Simulation summary

## tetragonal PbTiO3 [P4mm], Ir on Ti's site
HSE06 hybrid DFT results
distance from the Ir atom to its nearest neighbour, O (charge +2): 1.79 Å
displacement of the Ir atom from the lattice site (charge +2): 0.37 Å
distance from the Ir atom to its nearest neighbour, O (charge +1): 1.78 Å
displacement of the Ir atom from the lattice site (charge +1): 0.36 Å
distance from the Ir atom to its nearest neighbour, O (charge 0): 1.88 Å
displacement of the Ir atom from the lattice site (charge 0): 0.35 Å